Q: What does PBE0-D3(BJ) on r²SCAN+rVV10 geometries give for one Ar atom in amorphous phase of Al3O3N (remark: not checked against measurements; a learned potential made the glass; in some cells one of the path's saddles is unconfirmed, so the barrier may be too low, or a lower path may be missing)?
A: The median activation energy of permeability for 5 model cells (peak of the lowest-barrier path across the glass, gas-phase reference) is 5.45 eV and the median of ETS − E_min for diffusion over 5 cells (TS: highest point of the easiest path through the glass, min: lowest-energy site) is 3.39 eV.

Task: estimate the rev-vdW-DF2 on r²SCAN+rVV10 geometries result for one CO molecule in amorphous SiOCN with 11% H (modelled as Si40O40N18C10H14) (at one cell's bottleneck, in a ring of 8 Si, 1 C, 2 N and 5 O atoms, centred 2.18 Å from the nearest atom of the undisturbed glass, closest contact C to H 2.36 Å) (remark: not checked against measurements; the glass is a bond-switching model; for the intact gas, which may also react with the glass).
Answer: bottleneck energy of the easiest permeation path through the glass, relative to the permeant in vacuum 0.31 eV and overall diffusion barrier along the optimal minimum-energy path (MEP) through the glass, referenced to the lowest-energy site 0.60 eV

Q: What does r²SCAN on r²SCAN+rVV10 geometries give for one triplet O2 molecule in amorphous SiO2 (at one cell's bottleneck, in a ring of 7 Si and 7 O atoms, centred 2.1 Å from the nearest atom of the undisturbed glass, closest contact O to O 2.59 Å) (remark: not checked against measurements; a learned potential made the glass; the search can miss sites where the gas takes an electron or reacts)?
A: The bottleneck energy of the easiest permeation path through the glass, relative to the permeant in vacuum is 0.70 eV and the overall diffusion barrier along the optimal minimum-energy path (MEP) through the glass, referenced to the lowest-energy site is 0.81 eV.

Task: estimate the r²SCAN on r²SCAN+rVV10 geometries result for one Xe atom in amorphous Si4O5N2 (remark: not checked against measurements; a learned potential made the glass).
Answer: median activation energy of permeability for 5 model cells (peak of the lowest-barrier path across the glass, gas-phase reference) 5.03 eV and median of ETS − E_min for diffusion over 5 cells (TS: highest point of the easiest path through the glass, min: lowest-energy site) 4.75 eV

Task: estimate the rev-vdW-DF2 on r²SCAN+rVV10 geometries result for one NO molecule in amorphous organosilicate dielectric (SiCOH) averaging 0.33 methyl groups per silicon atom (simulated as Si30C10O55H30) (one supercell's bottleneck, ring window of 12 Si + 12 O atoms, centered 1.24 Å from the nearest atom of the guest-free host, minimum contact distance d(O–H) = 2.21 Å) (remark: not checked against measurements; the glass is a bond-switching model; the search can miss sites where the gas takes an electron or reacts; the top is approximate, as no saddle converged).
Answer: bottleneck energy of the easiest permeation path through the glass, relative to the permeant in vacuum 0.45 eV and overall diffusion barrier along the optimal minimum-energy path (MEP) through the glass, referenced to the lowest-energy site 0.71 eV

Task: estimate the r²SCAN+rVV10 result for one triplet O2 molecule in amorphous phase of Al2SiO5 (remark: not checked against measurements; a learned potential made the glass; the search can miss sites where the gas takes an electron or reacts).
Answer: median activation energy of permeability for 5 model cells (peak of the lowest-barrier path across the glass, gas-phase reference) 2.37 eV and activation energy for permeation with ZPE correction (peak of the most favourable route through the glass, measured from the free gas, median across 5 cells) 2.43 eV

Q: What does rev-vdW-DF2 on r²SCAN+rVV10 geometries give for one H2O molecule in hydrogenated amorphous silicon carbon nitride (SiCN:H) with 21 at.% H (model composition Si46N32C26H28) (passing through a ring of 9 Si, 4 C and 5 N at one periodic cell's bottleneck, centred 1.68 Å from the nearest atom of the undisturbed structure, closest contact 1.52 Å between H of the gas and N of the glass) (remark: not checked against measurements; the glass is a bond-switching model; for the intact gas, which may also react with the glass)?
A: The bottleneck energy of the easiest permeation path through the glass, relative to the permeant in vacuum is 0.79 eV and the overall diffusion barrier along the optimal minimum-energy path (MEP) through the glass, referenced to the lowest-energy site is 1.50 eV.

Q: What does PBE0-D3(BJ) on r²SCAN+rVV10 geometries give for one H2 molecule in organosilicate glass (SiCOH) with one methyl group to each Si (modelled as Si22C22O33H66) (at one cell's bottleneck, centred 2.02 Å from the nearest atom of the undisturbed glass, closest contact H to H 2.34 Å) (remark: not checked against measurements; the glass is a bond-switching model)?
A: The bottleneck energy of the easiest permeation path through the glass, relative to the permeant in vacuum is 0.04 eV and the overall diffusion barrier along the optimal minimum-energy path (MEP) through the glass, referenced to the lowest-energy site is 0.18 eV.

Q: What does rev-vdW-DF2 on r²SCAN+rVV10 geometries give for one Ar atom in hydrogenated amorphous silicon carbon nitride (SiCN:H) with 39 at.% H (model composition Si36N22C28H54) (at the diffusion bottleneck of one supercell, ring containing 13 Si, 10 C and 3 N, centred 1.73 Å from the nearest atom of the undistorted network, closest approach Ar···H 2.40 Å) (remark: not checked against measurements; the glass is a bond-switching model; the top is approximate, as no saddle converged)?
A: The bottleneck energy of the easiest permeation path through the glass, relative to the permeant in vacuum is 0.73 eV and the overall diffusion barrier along the optimal minimum-energy path (MEP) through the glass, referenced to the lowest-energy site is 0.94 eV.

Task: estimate the PBE0-D3(BJ) on r²SCAN+rVV10 geometries result for one H2O molecule in porous low-k organosilicate glass (SiCOH) with two methyl groups per three Si atoms (simulated as Si27C18O45H54) (bottleneck geometry for a single cell: centre to nearest atom of the empty glass 2.07 Å, shortest guest–glass separation H···O 1.98 Å) (remark: the same calculation in r2SCAN+rVV10 missed its lab check on average over such films; the glass is a bond-switching model).
Answer: bottleneck energy of the easiest permeation path through the glass, relative to the permeant in vacuum -0.28 eV and overall diffusion barrier along the optimal minimum-energy path (MEP) through the glass, referenced to the lowest-energy site 0.16 eV

Task: estimate the PBE0-D3(BJ) on r²SCAN+rVV10 geometries result for one H2O molecule in BPSG with an atomic ratio B:P:Si = 3:2:14 (modeled as Si28B6P4O75) (remark: not checked against measurements; the glass is a bond-switching model; in some cells a lower path may be missing).
Answer: median activation energy of permeability for 5 model cells (peak of the lowest-barrier path across the glass, gas-phase reference) 0.13 eV and median of ETS − E_min for diffusion over 5 cells (TS: highest point of the easiest path through the glass, min: lowest-energy site) 0.92 eV

Q: What does r²SCAN+rVV10 give for one He atom in amorphous HfSiO4 (at one cell's bottleneck, in a ring of 2 Hf, 3 Si and 5 O atoms, centred 2.28 Å from the nearest atom of the undisturbed glass, closest contact He to O 2.39 Å) (remark: not checked against measurements; a learned potential made the glass)?
A: The bottleneck energy of the easiest permeation path through the glass, relative to the permeant in vacuum is 0.23 eV, the overall diffusion barrier along the optimal minimum-energy path (MEP) through the glass, referenced to the lowest-energy site is 0.28 eV and the ZPE correction to the activation energy of permeation is 0.05 eV.